Relaxed structures from a DFT study of C on Si's site next to C on Si's site in SiC (P63mc); 4H polytype, on the Si site with 4 C at 1.88 to 1.89 Å

They can include metastable forms, forms that only their symmetry keeps from distorting, and reference structures, such as a clean host or a free molecule. Many lattices were held, and may come from another functional. Learned potentials proposed many of the starting structures, and made any amorphous part.

A supercell with the defect (82 C and 78 Si atoms, charge +2), relaxed in r2SCAN:
160
Lattice="-6.1558 10.6622 0 7.6948 -2.6655 -10.0772 -12.3116 -5.3311 0" pbc="T T T"
Si -3.047 -5.338 -10.075
Si -1.523 -2.682 -10.071
Si 4.606 -2.618 -10.056
Si -6.168 0.041 -10.062
Si -3.055 -0.005 -10.067
Si 0.037 -0.025 -10.07
Si -7.66 2.657 -10.059
Si 3.05 5.33 -10.073
Si 0.093 -5.366 -10.034
Si 1.576 -2.625 -10.047
Si -1.585 2.57 -10.043
C -4.667 2.739 -10.011
Si -0.068 5.317 -10.048
C -3.065 5.772 -9.922
C -4.627 2.677 -8.391
C -3.072 5.386 -8.44
C -6.152 -5.324 -8.195
C -3.073 -5.327 -8.19
C -7.692 -2.652 -8.195
C -4.614 -2.665 -8.192
C -1.54 -2.661 -8.186
C 1.539 -2.648 -8.179
C 4.622 -2.649 -8.19
C -9.236 0.003 -8.189
C -6.146 0.01 -8.192
C -3.078 -0.003 -8.192
C 0.002 0.002 -8.186
C 3.081 0.016 -8.192
C -10.77 2.669 -8.193
C -7.699 2.669 -8.183
C -1.553 2.665 -8.19
C 1.532 2.671 -8.191
C -6.164 5.346 -8.178
C 0.005 5.339 -8.187
Si -4.617 4.462 -7.663
Si -4.613 -6.217 -7.564
Si -3.079 -3.554 -7.553
Si -6.156 -3.546 -7.564
Si -7.696 -0.882 -7.554
Si -4.615 -0.896 -7.554
Si -1.538 -0.886 -7.551
Si 4.618 -0.868 -7.561
Si -9.237 1.777 -7.555
Si -6.155 1.792 -7.594
Si -3.101 1.779 -7.603
Si 0.001 1.78 -7.552
Si 3.082 1.792 -7.553
Si -7.702 4.444 -7.551
Si 1.542 4.443 -7.554
Si -1.539 4.464 -7.623
Si 0.008 7.119 -7.557
Si -3.075 7.162 -7.565
Si -0.009 -3.538 -7.545
Si 1.544 -0.863 -7.542
C -7.707 -6.221 -5.679
C -6.16 -3.557 -5.668
C -3.082 -3.562 -5.653
C -9.227 -3.544 -5.651
C -10.775 -0.888 -5.665
C -7.69 -0.888 -5.655
C -4.618 -0.907 -5.652
C -1.543 -0.887 -5.656
C 1.542 -0.878 -5.652
C -12.314 1.78 -5.67
C -9.233 1.774 -5.662
C -6.14 1.781 -5.69
C -3.098 1.775 -5.698
C -0.004 1.781 -5.665
C -10.776 4.437 -5.672
C -7.7 4.441 -5.66
C -4.602 4.443 -5.74
C -1.561 4.454 -5.718
C -6.166 7.118 -5.653
C -3.083 7.104 -5.682
Si -6.168 -5.34 -5.08
Si -7.689 2.66 -5.051
Si -4.614 2.673 -5.065
Si -1.552 2.67 -5.072
Si -6.156 5.331 -5.062
Si -3.083 5.33 -5.063
Si -0.008 5.33 -5.06
Si -9.227 -5.321 -5.028
Si -10.772 -2.662 -5.035
Si -7.681 -2.664 -5.018
Si -4.622 -2.691 -5.033
Si -1.556 -2.66 -5.022
Si -9.234 -0.003 -5.037
Si -6.148 -0.003 -5.041
Si -3.085 -0.006 -5.042
Si -0.003 0.005 -5.033
Si -10.773 2.662 -5.044
Si -9.244 5.323 -5.036
Si -4.625 8.005 -5.039
Si -1.537 8 -5.049
C -12.32 -0.009 -3.168
C -7.684 2.644 -3.16
C -13.856 2.664 -3.152
C -4.615 2.675 -3.17
C -1.545 2.662 -3.173
C -12.345 5.3 -3.212
C -6.167 5.33 -3.163
C -3.086 5.334 -3.169
C -4.625 7.999 -3.15
C -9.221 -5.328 -3.13
C -10.763 -2.669 -3.147
C -7.663 -2.676 -3.095
C -4.627 -2.731 -3.112
C -9.229 -0.013 -3.146
C -6.14 -0.018 -3.136
C -3.09 -0.017 -3.138
C 0.001 -0.002 -3.146
C -10.778 2.653 -3.15
C -9.257 5.303 -3.13
C -7.727 7.998 -3.112
Si -7.661 -4.471 -2.491
Si -10.765 -4.444 -2.517
Si -12.309 -1.785 -2.533
Si -9.217 -1.79 -2.512
Si -6.102 -1.793 -2.48
Si -3.136 -1.798 -2.485
Si -13.851 0.888 -2.538
Si -10.776 0.873 -2.531
Si -7.686 0.868 -2.526
Si -4.613 0.903 -2.529
Si -1.541 0.883 -2.532
Si -9.225 3.517 -2.529
Si -15.395 3.553 -2.519
Si -12.313 3.562 -2.549
Si -6.155 3.553 -2.532
Si -3.074 3.56 -2.536
Si -10.844 6.124 -2.533
Si -7.722 6.209 -2.521
Si -4.628 6.22 -2.529
Si -6.172 8.884 -2.515
C -10.737 -4.448 -0.623
C -12.29 -1.783 -0.634
C -9.159 -1.81 -0.618
C -13.825 0.928 -0.637
C -10.771 0.881 -0.632
C -7.67 0.851 -0.627
C -4.606 0.919 -0.627
C -1.536 0.876 -0.633
C -9.202 3.486 -0.631
C -15.399 3.556 -0.622
C -6.152 3.56 -0.633
C -3.057 3.578 -0.636
C -12.248 3.693 -0.623
C -11.069 5.673 -0.622
C -7.788 6.21 -0.623
C -4.642 6.225 -0.631
C -6.211 8.877 -0.621
C -5.923 -1.853 -0.515
C -13.674 6.123 -0.544
C -9.448 8.82 -0.52
Si -13.84 -2.658 -0.004
Si -15.393 0.028 -0.003
Si -12.306 -0.003 -0.002
Si -4.604 2.704 -0.001
Si -18.457 5.326 0
Si -6.186 5.333 0.001
